Relaxed structures from a DFT study of NiCp2 adsorbed on TiN(111), with a full layer of NH in the places of the next N

They can include metastable forms and reference structures, such as a clean host or a free molecule. Learned potentials proposed many of the starting structures, and made any amorphous part.

A slab (C10H22N48NiO12Ti48, net moment 1.9 μB), relaxed in vdW-DF2 with the first 48 atoms held:
141
Lattice="10.6041 0 0 -5.3021 9.1834 0 0 0 31.7688" pbc="T T F"
O 1.768 0 5.124
O 7.069 0 5.124
O -0.883 1.531 5.124
O 4.418 1.531 5.124
O 1.768 3.061 5.124
O 7.069 3.061 5.124
O -0.883 4.592 5.124
O 4.418 4.592 5.124
O -3.535 6.122 5.124
O 1.768 6.122 5.124
O -0.883 7.653 5.124
O 4.418 7.653 5.124
Ti 3.534 0 6.098
Ti 8.837 0 6.098
Ti 0.883 1.531 6.098
Ti 6.186 1.531 6.098
Ti -1.768 3.061 6.098
Ti 3.534 3.061 6.098
Ti 0.883 4.592 6.098
Ti 6.186 4.592 6.098
Ti -1.768 6.122 6.098
Ti 3.534 6.122 6.098
Ti -4.418 7.653 6.098
Ti 0.883 7.653 6.098
N 0 0 7.348
N 5.302 0 7.348
N 2.651 1.531 7.348
N 7.953 1.531 7.348
N 0 3.061 7.348
N 5.302 3.061 7.348
N -2.651 4.592 7.348
N 2.651 4.592 7.348
N 0 6.122 7.348
N 5.302 6.122 7.348
N -2.651 7.653 7.348
N 2.651 7.653 7.348
Ti 1.768 0 8.597
Ti 7.069 0 8.597
Ti -0.883 1.531 8.597
Ti 4.418 1.531 8.597
Ti 1.768 3.061 8.597
Ti 7.069 3.061 8.597
Ti -0.883 4.592 8.597
Ti 4.418 4.592 8.597
Ti -3.535 6.122 8.597
Ti 1.768 6.122 8.597
Ti -0.883 7.653 8.597
Ti 4.418 7.653 8.597
N 3.535 0.001 9.848
N 8.838 0.001 9.848
N 0.884 1.53 9.849
N 6.185 1.531 9.848
N -1.767 3.061 9.847
N 3.534 3.061 9.848
N 0.885 4.592 9.847
N 6.185 4.592 9.847
N -1.767 6.123 9.846
N 3.535 6.123 9.848
N -4.418 7.654 9.848
N 0.884 7.654 9.847
Ti -0.001 0 11.108
Ti 5.304 0.001 11.102
Ti 2.654 1.532 11.108
Ti 7.955 1.532 11.102
Ti 0 3.063 11.102
Ti 5.303 3.063 11.104
Ti -2.653 4.593 11.097
Ti 2.652 4.593 11.103
Ti 0.002 6.126 11.097
Ti 5.303 6.123 11.102
Ti -2.65 7.654 11.101
Ti 2.651 7.655 11.103
N 1.768 0 12.349
N 7.07 0 12.347
N -0.884 1.53 12.348
N 4.418 1.531 12.349
N 1.768 3.062 12.348
N 7.069 3.062 12.344
N -0.884 4.593 12.338
N 4.418 4.591 12.347
N 1.768 6.124 12.344
N 7.068 6.122 12.343
N -0.882 7.654 12.343
N 4.419 7.653 12.348
Ti 3.535 0.001 13.619
Ti 8.836 0.005 13.624
Ti 0.883 1.538 13.623
Ti 6.18 1.532 13.611
Ti 3.536 3.068 13.624
Ti 8.834 3.062 13.608
Ti 0.89 4.597 13.609
Ti 6.19 4.595 13.616
Ti -1.761 6.118 13.602
Ti 3.542 6.131 13.61
Ti -4.413 7.657 13.619
Ti 0.885 7.652 13.616
N 0.001 0.001 14.698
N 2.65 1.53 14.697
N 7.951 1.532 14.696
N -0.004 3.068 14.681
N 5.303 3.062 14.697
N -2.648 4.592 14.693
N 2.651 4.595 14.696
N -0.001 6.12 14.693
N 5.305 6.123 14.697
N -2.648 7.648 14.683
N 2.65 7.653 14.697
N -0.001 9.182 14.697
H 2.641 1.511 15.717
H 7.922 1.542 15.715
H -0.045 3.126 15.696
H 5.308 3.058 15.717
H -2.64 4.593 15.713
H 2.651 4.628 15.715
H -0.013 6.11 15.713
H 5.295 6.097 15.717
H -2.614 7.578 15.697
H 2.644 7.643 15.717
H -5.29 9.181 15.718
H 0.025 9.171 15.716
H 1.617 3.062 17.209
H -0.731 1.723 17.3
H -4.166 7.662 17.316
H -1.814 8.998 17.255
C 1.078 2.784 18.102
C -2.344 8.683 18.141
C -0.166 2.075 18.15
C -3.59 7.976 18.173
Ni 1.417 0.809 19.13
C 1.487 3.047 19.446
C -0.521 1.902 19.524
C -3.944 7.77 19.543
C -1.934 8.913 19.491
H 2.387 3.561 19.745
H 4.265 0.243 19.801
H 9.201 1.401 19.891
H 5.774 7.271 19.899
C 0.5 2.501 20.324
C -2.922 8.35 20.357
H 0.524 2.532 21.402
H -2.901 8.363 21.435
